Within MS-PBEl, Bi₂ClInSeTe₃ (Cm) (remark: doubtful: it includes the strain energy of another functional's geometry) is found to have an energy of mixing ΔE_mix (reference states: Bi₂InSe₄Cl and Bi₂InTe₄Cl, both in space group C2/m) of 2.667 meV/atom.